Calculated properties

We ran r²SCAN on Si2CGe [P-4m2] and found that its N(E) within ~0.4 eV of EF is 0.164 states/eV per atom. When a freestanding sheet of indium monoselenide is calculated with GGA-PBE (remark: doubtful: it includes the strain energy of another functional's geometry), the formation energy is -0.49 eV per atom.